hydrogen interstitial near the interface between orthorhombic HfO2(100) and amorphous SiO2, host a-SiO2, depth from interface 1: 0.9 Å, bonded neighbors: 1 O at q = +1, 1 Si at q = -1 by HISS (remark: one site in one model; the same calculation in HSE06 missed its lab check) => CTL (+1/-1) relative to the o-HfO2 VBM 4.70 eV